formula	space group	functional	electronic DOS in a window of about ±0.2 eV centered on the Fermi energy [states/eV per atom]
antiperovskite Cr3GaN	Pm-3m	DFT-LDA	0.974